{"compound": "lanthanum and fluorine co-doped monoclinic Hf0.5Zr0.5O2 (P21/c) with cation-site and anion-site dopant fractions of 12.5% and 6.25% respectively", "system": "no applied stress, one SQS realization with cell contents Hf14Zr14La4O60F4", "method": "r2SCAN+rVV10", "average clamped static dielectric constant": 19.7, "lowest principal static κ at fixed strain": 17.5, "intermediate principal static dielectric constant at constant strain": 19.5, "highest principal static relative permittivity at constant strain": 22.2}
{"compound": "gaseous W(CO)5(PMe3)⁻", "system": "doublet, anion of: pentacarbonyl(trimethylphosphine)tungsten", "method": "ωB97X-D3(BJ)", "remark": "more diffuse functions might bind the anion more", "max Hirshfeld ρ_spin on one CO ligand": 0.24, "Hirshfeld spin density on the trimethylphosphine ligand": 0.12}
{"compound": "amorphous In-Ga-Zn-O (In:Ga:Zn = 1:1:2)", "system": "O atom (bonded to 2 In and 2 Zn at 1.99 to 2.32 Å), defect-free quenched configuration #7", "method": "HSE06 on r2SCAN geometries", "remark": "such values missed their lab check; a learned potential made the glass", "¹⁷O C_Q [MHz]": 1.85}
{"compound": "reaction Ir(C2H4)2(acac)* → Ir(C2H4)(acac)* + C2H4* on Ir(111) precovered with 5.0 C2H5 per nm²", "system": "1.61 nm² cell, acac: acetylacetonate", "method": "harmonic transition-state theory on r2SCAN+rVV10//rev-vdW-DF2", "remark": "the same calculation in rev-vdW-DF2 missed its lab check on clean surfaces' barriers; any barrier to entering the layer is left out; DFT didn't follow the whole path; may be too fast, as any rise to the separated fragments isn't counted", "common logarithm of the reaction probability per surface collision from the gas phase at 300 °C, layer blocking not included": -11.9}
{"compound": "V-substituted 2H-MoSe2 (P63/mmc, 4.17% of Mo replaced, N_V = 6.7×10²⁰ cm⁻³)", "system": "bulk layered structure, periodically repeated neutral impurities, r2SCAN+rVV10 lattice of the pure host, spin-orbit coupling not included", "method": "r2SCAN on r2SCAN+rVV10 geometries", "remark": "the same calculation in HSE06 missed its lab check", "rigid-band optical effective mass of the undoped host along the c axis at the same hole density [m₀]": 1.31, "rigid-band in-plane (⊥ c) optical effective mass of the undoped host at the same hole density [m₀]": 0.895}
{"compound": "a-GaZnO (Ga:Zn = 2:1)", "system": "O atom (bonded to 2 Ga; 3.20 Å from the defect) at an O vacancy holding one H (charge +1; as H on metal; the missing O was bonded to 3 Ga; nearest metals Ga at 1.8 Å, Ga at 1.9 Å, Ga at 2.9 Å, Ga at 3.5 Å and Zn at 3.5 Å)", "method": "HSE06 on r2SCAN geometries", "remark": "such values missed their lab check; a learned potential made the glass", "¹⁷O C_Q [MHz]": 5.15}
{"compound": "additional O adatom on Mo(321) already carrying 10.8 O atoms/nm²", "system": "slab cell with a surface area of 1.67 nm²", "method": "optB88-vdW//rev-vdW-DF2", "remark": "the same calculation in rev-vdW-DF2 missed its lab check on clean surfaces", "formation energy referenced to gas-phase H2O and H2 [eV]": -1.29}
{"compound": "amorphous SiO2 network averaging 1/6 OH group per Si atom (model stoichiometry Si36O75H6)", "system": "one Cl2 molecule, at one cell's bottleneck, in a ring of 8 Si and 8 O atoms, centred 0.69 Å from the nearest atom of the undisturbed glass, closest contact Cl to H 2.17 Å", "method": "transition-state theory on r2SCAN+rVV10", "remark": "not checked against measurements; the glass is a bond-switching model; may hold only below about 10^3 Pa; a lower path may be missing; uncertain by an order of magnitude or more; a real film may be far more permeable", "log10 permeability coefficient (mol m⁻¹ s⁻¹ Pa⁻¹) for that cell at 25 °C, dilute gas": -54.3}